## Ta11Cr (Cmmm), at 4 GPa
DFT (PBEsol) results
D(E) averaged from about 0.4 eV below to about 0.4 eV above E_F: 1.229 states/eV per atom

## monoclinic AsS₃Sc₃ (Cm)
DFT (r2SCAN) results
median energy of optical transitions: 4.863 eV

## trigonal LuCuHgAs₂ (lutetium copper mercury arsenide) (P3m1)
DFT (PBEsol) results
ΔE_f: -0.5 eV atom⁻¹

## rhombohedral Ge₂O₆SrZn (R3̄)
r2SCAN+D3(BJ)-ATM results
orientationally averaged effective hole mass (harmonic average): 2.238 m_0

## triclinic MoNb₂S₆Se₂W (P1), -2% biaxial strain in the (001) plane
r2SCAN+D3(BJ) results
a: 6.281 Å
lattice constant b: 6.451 Å
lattice parameter c: 6.582 Å
mass density: 6.099 g/cm3
average nearest-neighbour interatomic distance: 2.431 Å
shortest Nb–neighbor distance in the first coordination shell: 2.429 Å

## Hf3NbC2Si2 (P-3m1), P-3m1 order with 17% unlike pairs
DFT (r2SCAN) results
reflectance at 589 nm: 47.75 %
index of refraction n for 589 nm light: 3.394
optical extinction coefficient at a wavelength of 589 nm: 2.583
index of refraction n for 193 nm light: 2.071
optical extinction coefficient at a wavelength of 193 nm: 2.007

## Zr3Co8In (P3m1), spins ferromagnetic
DFT (PBEsol) results
minimum optical phonon frequency ω_min at the Γ point (imaginary modes negative): 91.97 cm⁻¹

## trigonal HfZr₂Se₆ (hafnium zirconium selenide) (P3̄1m), P-31m order with 33% unlike pairs
PET-OMat-S+D3(BJ) (machine-learned potential) results
ΔE_f: -1.3 eV atom⁻¹

## Co8Pt (I4/mmm), +1% uniaxial strain along [110]
HLE17 results
theoretical band-gap energy: 0.0 eV

## tetragonal ordered CaS₀.₅Se₀.₅ (I4̄2d)
DFT (PBEsol) results
arithmetic mean of the Voigt and Reuss shear moduli: 5.38 GPa
modulus of elasticity (Hill average): 15.41 GPa
C11: 41.65 GPa
C12: 36.69 GPa
C13: 36.68 GPa

## monoclinic Y₂CuAgSe₄ (yttrium copper silver selenide) (Pm), -1.2% biaxial strain in the (001) plane
DFT (r2SCAN) results
remark: doubtful
electron effective mass m*: 0.81 m_0

## Co3GeTe4 (I-42m), spins ferromagnetic
DFT (r2SCAN) results
net magnetization: 0.9 μB/atom

## tetragonal Co-Ni-In compound Co₂NiIn (P4/mmm)
HSEsol results
volume per atom: 13 Å³/atom

## tetragonal V-Ru compound VRu₈ (I4/mmm)
HISS results
theoretical band-gap energy: 0.0 eV

## trigonal MgAl₂PbO₆ (magnesium aluminum lead oxide) (P3̄m1)
B3PW91 results
theoretical band-gap energy: 0.4 eV

## cubic ReFe₂Si (rhenium iron silicide) (Fm3̄m)
DFT (r2SCAN) results
ΔE_f: 0.1 eV atom⁻¹

## orthorhombic Ti-Cu compound Ti₂Cu₇ (Fmmm)
PET-OMat-S (machine-learned potential) results
ΔE_f: 0.0 eV atom⁻¹

## orthorhombic Ba-Ca-Pb compound BaCaPb (Pnma)
DFT (PBEsol) results
volume per atom: 37 Å³/atom

## cubic Ta-Ni compound TaNi₃ (Pm3̄m)
DFT (PBEsol) results
D(E) averaged from about 0.2 eV below to about 0.2 eV above E_F: 1.978 states/eV per atom
average Fermi velocity: 1.402 10⁵ m/s
arithmetic mean of the Voigt and Reuss shear moduli: 9.25 GPa
modulus of elasticity (Hill average): 27.39 GPa
C11: 275.6 GPa
C12: 218.6 GPa

## monoclinic C₂₀H₁₄N₂S₆ (P2₁/c), at 1.5 GPa
rVV10 results
minimum optical phonon frequency ω_min at the Γ point (imaginary modes negative): 38.19 cm⁻¹

## cubic Pt-Ni-Al compound PtNiAl₂ (Fm3̄m)
DFT (PBEsol) results
volume per atom: 13 Å³/atom

## monoclinic Ta-W compound TaW₇ (C2/m), +0.8% uniaxial strain along [100]
EAM (force field) results
volume per atom: 16 Å³/atom

## trigonal Ru-Co-Ni-Al compound RuCoNi₂Al₆ (P3m1)
SevenNet-0 (machine-learned potential) results
volume per atom: 14 Å³/atom

## tetragonal Zn-Os-Pd compound ZnOsPd₆ (P4/mmm)
MACE-MPA-0 (machine-learned potential) results
remark: without LO-TO splitting
highest phonon wavenumber at q = 0 (without LO–TO splitting): 208 cm⁻¹